{"formula": "hexagonal Mg3Ru", "sg": "P6_3/mmc", "xc": "GGA-PBEsol", "DOS within ~0.2 eV of E_F [states/eV per atom]": 0.596, "G_VRH [GPa]": 33.64, "aggregate Young's modulus Y (VRH) [GPa]": 88.03, "second-order elastic constant C11 [GPa]": 110.8, "second-order elastic constant C12 [GPa]": 63.73, "second-order elastic constant C13 [GPa]": 44.71}
{"formula": "trigonal SSe3Sn3Te2", "sg": "P3m1", "xc": "HSE12s+SOC", "DOS within ~0.2 eV of E_F [states/eV per atom]": 0.126}
{"formula": "cubic RhV2", "sg": "Fd-3m", "xc": "r2SCAN+SOC", "DOS within ~0.2 eV of E_F [states/eV per atom]": 0.523}
{"formula": "orthorhombic C3HfNTi3", "sg": "Amm2", "xc": "r²SCAN", "DOS within ~0.2 eV of E_F [states/eV per atom]": 0.213}
{"formula": "hexagonal dinickel germanide", "sg": "P6_3/mmc", "case": "(11-20) plane strained biaxially by +0.5%", "xc": "HSE", "DOS within ~0.2 eV of E_F [states/eV per atom]": 0.416, "strain energy E_s [meV per atom]": 0.351, "⟨σ_∥⟩ (tension positive) [GPa]": 1.075}
{"formula": "hexagonal Cd5Pt", "sg": "P-6m2", "xc": "LDA", "DOS within ~0.2 eV of E_F [states/eV per atom]": 0.308}
{"formula": "tetragonal ScSe2Zn", "sg": "P4/mmm", "case": "cell parameters taken from MgScSe2", "xc": "HISS", "DOS within ~0.2 eV of E_F [states/eV per atom]": 0.319, "average Fermi velocity [10⁵ m/s]": 8.001}
{"formula": "Sc2Ni2Ge", "sg": "Immm", "case": "+3% biaxial strain in the (010) plane, other dimensions held", "xc": "MS1", "DOS within ~0.2 eV of E_F [states/eV per atom]": 0.676}
{"formula": "tetragonal AuMoV2", "sg": "P4/mmm", "case": "cell parameters taken from Ti2MoAu", "xc": "GGA-PBEsol", "DOS within ~0.2 eV of E_F [states/eV per atom]": 1.209, "average Fermi velocity [10⁵ m/s]": 2.497}
{"formula": "cubic CaYZn4", "sg": "F-43m", "xc": "N12", "DOS within ~0.2 eV of E_F [states/eV per atom]": 0.448}
{"formula": "trigonal S3TeZr2", "sg": "P3m1", "case": "(0001) plane strained biaxially by -0.5%", "xc": "HSE", "DOS within ~0.2 eV of E_F [states/eV per atom]": 0.159}
{"formula": "orthorhombic CuGe2P3", "sg": "Imm2", "case": "cell parameters taken from CuSi2P3", "xc": "vdW-DF2", "DOS within ~0.2 eV of E_F [states/eV per atom]": 0.073}